Simulation summary

compound, symmetry, functional, volume [A^3/atom]
CuSn2ZnO4, P4mm, r2SCAN+rVV10, 14.1